{"formula": "ZnAlAsS", "sg": "Pmn2₁, no. 31", "xc": "r2SCAN+rVV10", "energy of formation [eV per atom]": -0.8}
{"formula": "SrRh (0001)", "sg": "R3̄m, no. 166", "xc": "r2SCAN", "surface energy [J/m²]": 0.2}
{"formula": "BiInO2", "sg": "R-3m", "xc": "HSE06 with spin-orbit coupling", "calculated band gap [eV]": 0.0}
{"formula": "Ag₈HgCd₁₅Al₈S₃₂", "sg": "I4̄, no. 82", "xc": "r2SCANh", "calculated band gap with spin-orbit coupling [eV]": 2.37, "density [g/cm³]": 4.46, "energy above competing phases [meV/atom]": 1}
{"formula": "YScZr₈N₁₀", "sg": "P4/m, no. 83", "xc": "r2SCAN", "volume [Å³ per atom]": 12}
{"formula": "V₄SiSb₂", "sg": "I4/mcm, no. 140", "xc": "r2SCAN", "volume [Å³ per atom]": 17}
{"formula": "TlPrS₂", "sg": "R3̄m, no. 166", "xc": "r2SCAN+rVV10", "density [g/cm³]": 6.05, "energy above competing phases [meV/atom]": -5}
{"formula": "Hf₄ON (100)", "sg": "P2₁/c, no. 14", "xc": "r2SCAN+rVV10", "surface energy [J/m²]": 2.1}
{"formula": "Zn3Al2S6", "sg": "R3", "xc": "r2SCAN+rVV10", "volume [Å³ per atom]": 20}
{"formula": "YPt₂Zn₉ (110)", "sg": "I4₁/amd, no. 141", "xc": "RPBE", "remark": "on (110), O next to Y, H to Pt", "energy of H2O's fragments side by side in RPBE [eV]": -1.05}
{"formula": "K2Ca2Si2O7", "sg": "P-31m", "xc": "r2SCAN", "volume [Å³ per atom]": 13}
{"formula": "M'-type DyTaO₄", "xc": "HSE06", "remark": "4f levels left out", "calculated least direct gap [eV]": 6.11, "calculated band gap with spin-orbit coupling [eV]": 5.63}
{"formula": "GeICl₃", "sg": "P2₁/m, no. 11", "xc": "r2SCAN+rVV10", "shear modulus [GPa]": 3, "Young's modulus [GPa]": 7}
{"formula": "Pr₃Ni₆Si₂", "sg": "Im3̄m, no. 229", "xc": "r2SCAN", "remark": "4f moments left out", "net moment [μB per atom]": 0.0}
{"formula": "Zr₄Ni₃As₈", "sg": "P4̄m2, no. 115", "xc": "r2SCAN", "remark": "another defect is cheaper", "energy of the cheapest swap of two unlike atoms [eV]": 2.66}
{"formula": "Na₃Zn₂SbO₆ (010)", "sg": "C2/m, no. 12", "xc": "r2SCAN", "surface energy [J/m²]": 0.9}